PBEsol on r2SCAN+rVV10 geometries run on anatase-structured TiO2–GeO2 ordered as a (100) superlattice, 2 and 1 cation planes in turn, stress-free, space group Imma, the ideal anatase cell's axes (remark: not checked against measurements) finished: average a-axis dynamical effective charge of titanium = 5.72 e, average Ti Born charge Z* parallel to b = 6.30 e, average dynamical effective charge of titanium in the c direction = 5.32 e, average a-axis dynamical effective charge of germanium = 5.19 e, average Ge Born charge Z* parallel to b = 4.32 e, average dynamical effective charge of germanium in the c direction = 4.30 e
PBEsol on r2SCAN+rVV10 geometries run on CaTiO3-based perovskite alloy with 4 Na on the Ca sublattice and 4 Nb on the Ti sublattice per 8 formula units, P1, one SQS, σij = 0, pseudocubic frame with a ≤ b ≤ c (remark: not checked against measurements) finished: average a-axis dynamical effective charge of titanium = 7.04 e, average Ti Born charge Z* parallel to b = 6.70 e, average dynamical effective charge of titanium in the c direction = 6.59 e, average a-axis dynamical effective charge of niobium = 8.12 e, average Nb Born charge Z* parallel to b = 8.03 e, average dynamical effective charge of niobium in the c direction = 7.84 e